* Ni5Pt6Pd (No. 71): EAM (force field) polycrystalline shear modulus in the Voigt-Reuss-Hill approximation 58.26 GPa, aggregate Young's modulus Y (VRH) 160.9 GPa, Poisson's ratio (Voigt–Reuss–Hill average) 0.381, polycrystalline P-wave velocity 4.256 km/s, polycrystalline transverse sound velocity 1.869 km/s, elastic Debye temperature θD 267.0 K
* In4HgPd (No. 227): PBEsol formation enthalpy -0.21 eV atom⁻¹